With r²SCAN, we obtain for orthorhombic LiAuCm4O8 [Cmmm] a highest spin moment in any atom-centred sphere of 6.37 Bohr magnetons.
With r²SCAN, we obtain for ThNi2Si2 [I4/mmm] an average atomic basin volume of thorium from Bader analysis of 20.5 Å^3, an average atomic basin volume of nickel from Bader analysis of 13.6 Å^3 and an average atomic basin volume of silicon from Bader analysis of 15.6 Å^3.
With r²SCAN, we obtain for La15In4Al [P4/mmm] a mean atomic volume of 32 Å3/atom.
Calculations on monoclinic Ba3 Bi6 Mg1 Se13 [P2_1/m] with r2SCAN+rVV10 yield a mean atomic volume of 29 Å3/atom.
Calculations on LiMn3Br8 [R-3m] with HSE yield a computed band gap of 0.0 eV.
Calculations on cubic Ca1 Ge12 Pt4 [Im-3] with r²SCAN yield a wavelength of the reflectance dip of 520 nm and a reflectivity at the bottom of the spectral dip of 44 %.
Calculations on monoclinic C16H14S4 [P2_1/c] with r2SCAN+rVV10 yield a nearest-neighbour C–H distance of 1.08 angstrom, a nearest-neighbour C–C distance of 1.39 angstrom and a nearest-neighbour C–S distance of 1.65 angstrom.
With HSE, we obtain for La7HgBr12 [R-3] a maximum absolute site-projected moment within La spheres of 0.50 Bohr magnetons.
With r²SCAN, we obtain for tetragonal As1 Ba5 In2 [I4/mcm] an As NQCC (absolute value) of 30.2 MHz and a highest nuclear quadrupole resonance frequency of arsenic of 15.1 MHz.
With r2SCAN+rVV10, we obtain for tetragonal Ca1 Pu2 Te4 [I-42d] a 6d-projected electron count per Pu site in the occupied bands of 2.2, a 5f-projected electron count per Pu site in the occupied bands of 5.4, an occupied Pu 5f band center relative to the valence band maximum of -0.82 eV, a 5s-projected electron count per Te site in the occupied bands of 1.6, an occupied Te 5s band center relative to the valence band maximum of -10.77 eV and a 5p-projected electron count per Te site in the occupied bands of 4.5.
Calculations on cubic Ba6 Ge2 N1 O1 [Fm-3m] with r2SCAN+rVV10 yield a lightness (L*) of 64, a CIELAB red-green coordinate a* of 0.00, a CIELAB b* (+ yellow, − blue) of -4 and a chroma in the CIE L*a*b* colour space of 4.
With r2SCAN+rVV10, we obtain for K3CeU3S8 [R-3m] a density of states at the Fermi energy of 0.32 per eV per atom.
With r²SCAN, we obtain for monoclinic Ag1 Lu1 Ra1 S3 [C2/m] a hull distance of 25 meV per atom, an E_coh per atom of 4.71 eV atom⁻¹, a volumetric mass density of 6.70 g cm⁻³ and a ΔE_f with SOC of -1.784 eV atom⁻¹.
With r²SCAN, we obtain for LaPd4Cu2Al [R-3m] an unscreened intraband plasma energy of 4.70 eV, a plasmonic figure of merit −ε′/ε″ at 633 nm of 0.58, a solar absorptivity of the opaque material of 35 %, a luminous transmittance of a 10 nm thick film of 33 %, a spectral width of the hyperbolic regime of 0.00 eV and an interband ε_2 averaged over 800–2500 nm of 42.
With r²SCAN, we obtain for Ni9GaAl2 [P4/mmm] an imaginary dielectric function ε_2 (interband only) at 0.5 eV of 28, an imaginary dielectric function ε_2 (interband only) at 0.75 eV of 47, an imaginary dielectric function ε_2 (interband only) at 1 eV of 64, an imaginary dielectric function ε_2 (interband only) at 1.25 eV of 50, an imaginary dielectric function ε_2 (interband only) at 1.5 eV of 43 and an imaginary dielectric function ε_2 (interband only) at 2 eV of 24.
With r²SCAN, we obtain for monoclinic Au11 Ba1 Ni1 [C2/m] a density of states at the Fermi energy of 0.32 per eV per atom.
Calculations on tetragonal In3 La4 Pd1 [P4/mmm] with r²SCAN yield a lightness (L*) of 81, a CIELAB red-green coordinate a* of -3, a CIELAB b* (+ yellow, − blue) of 5 and a chroma in the CIE L*a*b* colour space of 6.
Calculations on hexagonal Ag1 Ca2 P3 Zn2 [P6_3/mmc] with HSE yield a computed E_g (direct) of 0.31 eV, a computed SOC-corrected band gap of 0.31 eV and a computed SOC-corrected minimum direct gap of 0.31 eV.
With r²SCAN, we obtain for Ba2Ni2In3 [C2/m] an elastic stiffness constant C46 of 0.7 GPa.
Calculations on tin-119 Mössbauer spectra of trigonal O6 Sn1 Te1 Yb1 [P312] with r²SCAN yield a Sn IS vs. CaSnO3 or SnO2 of 0.27 mm/s, a Mössbauer quadrupole splitting of tin of -0.53 mm/s, a principal EFG component V_zz at the Sn site of 6.39 ×10²¹ V/m² and an EFG asymmetry (Sn) of 0.00.
Calculations on orthorhombic Pt3 Se8 Ta2 [Pbam] with r2SCAN shifted to the HSE06 gap yield an index of refraction along a at a wavelength of 589 nm of 3.68, a real part of the refractive index for E ∥ b at 589 nm of 3.63 and a n_c(589 nm) of 3.53.
Calculations on triclinic C16H14ClNO3S [P1] with r2SCAN+rVV10 yield an effective mass m_n* for electrons 2° away from the a axis of 2.8 mₑ and a m_e* along c of 18 mₑ.
With r²SCAN, we obtain for Sr5Au5Zn2 [C2/m] a real part of the dielectric function at 633 nm of -6.1 and an Im(ε) at 633 nm of 8.7.
Calculations on Ca4CuGa [I422] with r²SCAN yield a K_0 of 31 GPa.
With r²SCAN, we obtain for monoclinic Ir1 Ni1 [C2/m] an intraband plasma frequency of 4.19 eV, a √⟨v_F²⟩ of 2.90 ×10⁵ m/s, a ρλ of 9.13 ×10⁻¹⁶ Ω m², a lowest free-carrier plasma energy of 3.60 eV, a maximum plasma energy ħω_p of 4.87 eV and a best-axis ρλ of 6.98 ×10⁻¹⁶ Ω m².
With r2SCAN+U shifted to the HSE06 gap, we obtain for triclinic Cr3 O14 P4 [P-1] a long-wavelength refractive index of 1.74, an optical permittivity ε_opt of 3.04, an index of refraction at 589 nm of 1.77, a Δn (long-wavelength limit) of 0.041, a 589 nm birefringence of 0.038 and a reciprocal dispersive power of 32.
With r2SCAN+rVV10, we obtain for orthorhombic Br5 Na2 Tl1 [Cmcm] a formation enthalpy of -1.1 eV atom⁻¹.
Calculations on monoclinic Ag1 P3 Se6 [C2] with HSE yield a computed band gap of 1.4 eV.
With r2SCAN+rVV10, we obtain for monoclinic Ga1 Ge1 P1 Sr2 [P2_1/m] an average atomic basin volume of strontium from Bader analysis of 21.0 Å^3, an average atomic basin volume of gallium from Bader analysis of 23.1 Å^3, an average atomic basin volume of germanium from Bader analysis of 41.0 Å^3 and an average atomic basin volume of phosphorus from Bader analysis of 34.3 Å^3.
Calculations on KInAs [C2/m] with r2SCAN+rVV10 shifted to the HSE06 gap yield a n_c(589 nm) of 3.18, a real part of the refractive index for E ∥ b at 589 nm of 3.59 and an index of refraction for 589 nm light polarized perpendicular to the bc-plane of 3.75.
Calculations on monoclinic Cr1 S4 Sn1 Tl1 [Pm] with r2SCAN+rVV10 yield a mean atomic volume of 24 Å3/atom.
Calculations on ErNiAl2 [Cmcm] with r²SCAN yield a shear modulus G of 66.1 GPa, a modulus of elasticity of 163 GPa, a Poisson's ratio of 0.23, a volumetric mass density of 6.75 g cm⁻³, a K of 101 GPa and a universal anisotropy index A^U of 0.53.